AlN(112̄0) surface without adsorbates, reaction Ga (adatom) + Al (top layer) → Ga (top layer) + Al (adatom) (incorporation of an adatom), lateral cell area of 1.07 nm² by r2SCAN+rVV10 (remark: includes a rearrangement of the surface) -> average distance from the Ga adatom to its bonded host neighbors 2.68 Å, ⟨r⟩ of the Ga–host bonds with Ga embedded in the topmost layer 2.12 Å